## RbSbOF4 in Imma
r2SCAN results
atomic volume: 17.3 Å3/atom